First-principles data

Formula & Space group & System & Method & Calculated E$_{g}$ [eV] \\
\hline
La$_{2}$Rh$_{3}$Zn(10$\bar{1}$0) surface & P6$_{3}$/mmc & 4.8 Å film & v2-sregTM & 0.0 \\